First-principles data

crystal, space group, system, functional, remark, surface energy [J/m2]
TaPt, No. 123, "(1 1 0) slab, film thickness 17.8 Å", HSE06, doubtful: it includes the strain energy of another functional's geometry, 2.83